Calculations on an H on metal at interstitial H (charge -1) in amorphous indium gallium oxide with an atomic In:Ga ratio of 1:5 with r2SCAN (remark: such values missed their lab check, which had only other elements; a learned potential made the glass; some sites include a lasting rearrangement of the glass; most sites probably have a lower form) yield an arithmetic mean of the ²H C_Q magnitudes at 32 sites of 0.070 MHz, a lower end of the range of ²H C_Q magnitudes at 32 sites of 0.037 MHz, a largest absolute ²H quadrupole coupling constant C_Q among 32 sites of 0.093 MHz, a 1σ spread in the magnitude of C_Q(²H) across 32 sites of 0.015 MHz, a site-averaged ²H quadrupolar coupling magnitude abs(C_Q) over 14 sites bonded to 1 Ga of 0.078 MHz and a site-averaged ²H quadrupolar coupling magnitude abs(C_Q) over 6 sites bonded to 2 Ga of 0.062 MHz. With r²SCAN with a full core hole, we obtain for the mean spectrum of 8 random O atoms in amorphous indium gallium oxide with an atomic In:Ga ratio of 2:1 (quenched sample no. 3, free of defects, convolved with a 1 eV broadening function, energies calibrated on the observed peak of ZnO) (remark: such values missed their lab check; a learned potential made the glass) an E_onset (O K-edge, σ = 0.25 Mb) of 531.49 eV, an absorption-weighted mean photon energy ⟨E⟩ at the O K edge from 528 to 548 eV of 538.36 eV, an E_peak (O K-edge XAS, peak 1 of 2) of 533.3 eV and an energy of the 2nd of 2 maxima in the oxygen K-edge X-ray absorption spectrum of 538.8 eV. Calculations on the band of the umbrella of CH3 bonded to Mo and Si (mixed with the antisymmetric deformation of CH3 bonded to Mo and Si; 2 modes per cell) at the reacting site before the step F* + SiMe3* → SiMe3F (earlier: SiMe3F dissociates at its bond to F) on clean Mo(110) (1.1 nm² supercell) with r²SCAN+rVV10 (remark: such values missed their lab check in r2SCAN+rVV10) yield a harmonic vibrational frequency of the band's lowest mode of 1323 cm^-1 and a highest harmonic frequency in the band of 1342 cm^-1. With DD-r²SCAN, we obtain for B on Ge's site next to a vacancy of Ge in zinc-blende SiGe [F-43m] (an ordered alloy, net spin 1 μB at charge 0 and 0 μB at charge -1) (remark: the same atoms are lower as another defect; the spin is unsure; a lower electronic state was found; from an extrapolated curve; such barriers missed their lab check, and real ones can be far lower) a classical barrier for hole capture at charge state -1 (configuration-coordinate diagram) of 0.01 eV and a Marcus activation energy for hole capture by the defect in charge state -1 of 0.02 eV. With RPBE ΔSCF on r²SCAN+rVV10 geometries, we obtain for a surface Co atom (bonded to 9 Co, and to Cl and W of the adsorbate; 0.1 Å above the adsorbate-free surface's top heavy atom; one of 2 alike) beside reacted WOCl4 (split into Cl3OW (on Co) and Cl (on Co)) on clean Co(0001) (adsorbed at an areal density of 1.19/nm²) (remark: its lab check passed, but had no case like this; other products may be lower; about the mean of a spin-split line) a Co 2p3/2 binding energy shift relative to the substrate peak of -0.25 eV. With DD-PBE0 on HSE06 geometries, we obtain for a Mg-for-Al substitution complexed with a Si-for-Al substitution in w-AlN (charge +1, spin 1/2, about C1 symmetry, nucleus: Al with 4 N at 1.86 to 1.91 Å, 1.91 Å from the atom with the most spin) a ²⁷Al CQ of 5.67 MHz and a spin-up minus spin-down electron count in the atom's Voronoi cell of -0.004 electrons. With r²SCAN+rVV10, we obtain for one triplet O2 molecule in amorphous As2Se3 (at one cell's bottleneck, centred 1.95 Å from the nearest atom of the undisturbed glass, closest contact O to As 2.74 Å) (remark: not checked against measurements; a learned potential made the glass; the search can miss sites where the gas takes an electron or reacts; the top is approximate, as no saddle converged) a permeation activation energy EP (maximum along the most favorable pathway through the glass, measured from the free gas) of 0.67 eV, a diffusion barrier (highest point on the lowest-barrier path through the glass, relative to the lowest-energy site) of 0.85 eV and a zero-point vibrational energy correction to the permeation barrier height of 0.02 eV. Calculations on a Be-for-Ga substitution complexed with the As vacancy in zinc blende GaAs [F4̄3m] (net moment 1 μB in the +1 state and 0 μB in the 0 state, metastable atomic configuration in the +1 and 0 states) with r2SCAN (remark: one charge is never the lowest (negative U); one charge would lose its carrier to a band) yield a generalized coordinate change ΔQ, charge states +1/0 of 8.98 amu^½ Å and a largest single-atom relaxation between charge states +1 and 0 of 0.79 Å. Calculations on the surface step Cu(CF₃C(O)CC(CF₃)O)* → Cu* + CF₃C(O)CC(CF₃)O* on the Al/Cu-terminated η2-CuAl(001) surface (axes b < c < a) with harmonic transition-state theory on rev-vdW-DF2 (remark: this method missed its lab check on barriers; an earlier saddle may be higher) yield a 200 °C forward rate constant, log10(k/s⁻¹) of 10.3, a 300 °C forward rate constant, log10(k/s⁻¹) of 10.6, a 400 °C forward rate constant, log10(k/s⁻¹) of 10.9 and a log10 kb (s⁻¹ per site, unit coverages) at 300 °C of 9.0. With r²SCAN on HSE06 geometries, we obtain for a Nb-for-Zr substitution complexed with an Y-for-Zr substitution in baddeleyite (ZrO₂) (charge -1, spin 1/2, about C1 symmetry, nucleus: O with 3 Zr at 2.16 to 2.27 Å and 1 Nb at 2.17 Å, 2.17 Å from the atom with the most spin) (remark: in a test radical the isotropic part was over 25% off the all-electron value) a ¹⁷O hyperfine coupling (Axx + Ayy + Azz)/3 of -1.16 MHz and an anisotropic ¹⁷O hyperfine coupling constant b (A∥ = a + 2b) of -2.91 MHz. Calculations on a Zn atom (bonded to 4 O; 2.75 Å from the defect) at interstitial H (charge -1; as a hydroxyl; nearest metals Ga at 2.4 Å, Ga at 2.5 Å, Zn at 2.8 Å, Ga at 2.9 Å and Ga at 3.0 Å) in amorphous Ga-Zn oxide (Ga:Zn = 5:1) with r2SCAN (remark: such values missed their lab check; a learned potential made the glass; metals trap two of the electrons; includes a lasting rearrangement of the glass; the sign means little, as η is near 1) yield a nuclear quadrupole coupling constant C_Q of ⁶⁷Zn of -14.3 MHz and an asymmetry parameter η of the electric field gradient tensor of 0.95. Calculations on Ti(OiPr)4 adsorbed on hydroxylated wurtzite ZnO(0001), with 5.6 bridging OH per nm² (adsorbed as the whole molecule, 0.69 per square nanometre) with r²SCAN+rVV10 (remark: partly dissociated, with a bond stretched by over 18%; the slab has an unscreened polarization field; a bond of the surface opens) yield a minimum O-Zn distance between adsorbate O and surface Zn of 1.97 Å, a minimum Ti-O distance between adsorbate Ti and surface O of 1.78 Å, a shortest O-H···O hydrogen bond length, from surface H to acceptor O of 2.06 Å, a largest change in Ti-O bond length on adsorption of 0.368 Å, a largest change in C-O bond length on adsorption of 0.027 Å and a largest change in C-H bond length on adsorption of 0.013 Å. With r²SCAN+rVV10, we obtain for one O atom on free-standing graphene with a single C vacancy whose 3 rim atoms are replaced by N (remark: barely checked against measurements) a binding energy Eb at the lowest-energy site (with respect to the isolated atom, positive for binding) of 2.89 eV, an energy relative to ½ O₂, at its deepest site of -0.08 eV and a change in adsorption energy from the pristine sheet to the deepest site, negative if more strongly bound of -1.09 eV. With rev-vdW-DF2//r²SCAN+rVV10, we obtain for the reaction O-H* + WF6 → O-WF5* + HF (first ligand exchange) on amorphous Al₂O₃ with an areal OH density of 7.2 groups/nm² (surface cell area 1.11 nm²) (remark: not checked against measurements; one patch of a glass that a learned potential made) an energy of the separated products relative to the separated reactants, at the best site found of -0.92 eV. With BEEF-vdW on rescaled rev-vdW-DF2 geometries, we obtain for inward diffusion of B at the Al-terminated RuAl(100) surface (1.4 B atoms/nm², from its most stable site on the surface to that up to 2.15 Å deep) (remark: not checked against measurements; not the effective barrier, as the route passes a lower minimum that would trap the atom) a saddle-point energy relative to the initial site, ZPE not included of 0.74 eV. Calculations on gaseous Ge(SMe)4 (name: tetrakis(methanethiolato)germane) with G0W0@ωB97X-D3(BJ)//ωB97X-D3(BJ) yield an ionisation energy of occupied level 1, counted from the highest, degenerate levels grouped of 9.0 eV, an ionisation energy of occupied level 2, counted from the highest, degenerate levels grouped of 9.2 eV, an ionisation energy of occupied level 3, counted from the highest, degenerate levels grouped of 10.3 eV, an ionisation energy of occupied level 4, counted from the highest, degenerate levels grouped of 11.0 eV, an ionisation energy of occupied level 5, counted from the highest, degenerate levels grouped of 12.4 eV and an ionisation energy of occupied level 6, counted from the highest, degenerate levels grouped of 12.4 eV. Calculations on the aqueous cleavage of the Ti-O bond of Ti(OSiH3)2(OH)-OSiH3 (a cluster model of a silicate of Ti) by H2O2 (keeping its O-O bond) (3 further explicit waters, etchant at 1 mol/L, a path on which the metal first binds the new group) with PBE0-D3(BJ)/SMD//B3LYP-D4 (remark: this method missed its lab check; in ωB97M-V/SMD it lies below a neighboring minimum, so is no barrier from that side; includes the metal's uptake of water; the metal may hold too few waters; forms with a further bridge, which can be much lower, were left out) yield a free energy of the H-transfer transition state TS4 relative to the isolated reactants at 25 °C of 8.8 kJ mol⁻¹. Calculations on the cleavage of the In–P bond by aqueous OH⁻ in the In(OH)₂(H₂O)-PH₂ cluster model of InP (microsolvated by 2 additional H2O, c(etchant) = 1 mol/L, bond hydrolysis) with r²SCAN-D4/SMD//B3LYP-D4 (remark: this method missed its lab check; the metal has fewer neighbors than in many solids, so may react far more easily than its film; the metal may hold too few waters; ωB97M-V's barriers on metals are below measured ones) yield a Gibbs energy of activation at 25 °C taken as the largest increase from the reactants or any preceding minimum of 100.5 kJ mol⁻¹ and a common logarithm of the transition-state theory (TST) rate per bond per second in 1 molar etchant at 25 °C of -4.8. Calculations on a Ga atom (bonded to 5 O; 3.81 Å from the defect) at an O vacancy holding two H (charge +2; as one H on metal and a hydroxyl; the missing O was bonded to 2 Ga and 2 Zn; nearest metals Zn at 1.5 Å, Ga at 1.9 Å, Zn at 2.2 Å, Ga at 2.3 Å and Ga at 3.3 Å) in amorphous In-Ga-Zn oxide (In:Ga:Zn = 1:3:2) with r2SCAN (remark: such values missed their lab check; a learned potential made the glass) yield a C_Q (e²qQ/h) of ⁷¹Ga of -20.4 MHz and an asymmetry parameter η of the electric field gradient tensor of 0.64. Calculations on an Al-for-Si substitution complexed with a P-for-Si substitution in 4H-SiC (lowest-energy structure taken separately for each charge) with DD-r²SCAN (remark: not checked against measurements) yield a relaxation volume in charge state 0 of 0.9 Å^3, a slope of the defect formation energy versus biaxial strain in the (001) plane (tensile positive) for charge state 0 of -32 meV/%, a minimum ∂E_form/∂ε over orientations, uniaxial tension along [100] with lateral relaxation, charge state 0 of -20 meV/% and a dE_f/dε for uniaxial stress ∥ [100] (ε > 0 in tension, q = 0, max. over orientations) of -9 meV/%. Calculations on a substitutional Au atom complexed with the Si self-interstitial in diamond cubic Si [Fd3̄m] (total magnetic moment 1 μB for q = 0 and 0 μB for q = -1, metastable configuration at q = -1) with HISS (remark: it has rearranged away from the named sites; one charge is never the lowest (negative U)) yield a generalized coordinate change ΔQ, charge states 0/-1 of 0.23 amu^½ Å and a largest single-atom relaxation between charge states 0 and -1 of 0.01 Å. Calculations on a Ga atom (bonded to 4 O; 3.68 Å from the defect) at an O vacancy holding two H (charge 0; as two H on metals; the missing O was bonded to 1 In and 3 Zn; nearest metals Zn at 1.8 Å, In at 1.9 Å, Zn at 2.0 Å, Zn at 3.2 Å and Zn at 3.2 Å) in low-density amorphous InGaZnO₄ (4.75 g/cm³) with LAK on r²SCAN geometries (remark: such values missed their lab check; a learned potential made the glass; includes a lasting rearrangement of the glass) yield a C_Q (e²qQ/h) of ⁷¹Ga of 26.0 MHz. With DD-PBE0 on HSE06 geometries, we obtain for F on O's site next to Si on La's site in hexagonal La2O3 [P-3m1] (charge +1, spin 1/2, on the O site with 6 La at a mean 2.73 Å, about C1 symmetry, nucleus: Si with 4 O at 1.65 to 1.68 Å, part of the defect, 3.97 Å from the atom with the most spin) (remark: this charge is never the stable one; the cell is far too small for this state) a spin-up minus spin-down electron count in the atom's Voronoi cell of 0.004 electrons. Calculations on Ta at the coincidence interface between Ru(0001) and bilayer graphene (1 solute atom/0.82 nm², supercell matching 13:16 surface cells, rotation θ = 13.9°, ε(graphene) = -1%, -1%) with rev-vdW-DF2 (remark: the same calculation in r2SCAN missed its lab check; an idealized interface, with no sites tried inside the graphene) yield a Rice-Wang ΔW_sep per solute, solute retained on the cleaved Ru surface (< 0 embrittling) of 0.17 eV.